Computed values

formula & method & result \\
\hline
In0.6875Ga0.3125As0.75P0.25/In0.5Al0.5As on InP(001) & HSE06 with spin–orbit coupling & CBM of In0.5Al0.5As relative to In0.6875Ga0.3125As0.75P0.25 0.507 eV; VBM of In0.6875Ga0.3125As0.75P0.25 relative to In0.5Al0.5As 0.200 eV; calculated band gap E_g of In0.6875Ga0.3125As0.75P0.25 0.723 eV; calculated band gap E_g of In0.5Al0.5As 1.43 eV \\
Si0.125Ge0.875–Si0.9375Sn0.0625 heterointerface, coherently strained to (001)-oriented Si0.375Ge0.625 & HSE06 with spin–orbit coupling & CBM of Si0.9375Sn0.0625 relative to Si0.125Ge0.875 -0.580 eV; VBM of Si0.125Ge0.875 relative to Si0.9375Sn0.0625 0.530 eV; calculated band gap E_g of Si0.125Ge0.875 0.834 eV; calculated band gap E_g of Si0.9375Sn0.0625 0.784 eV \\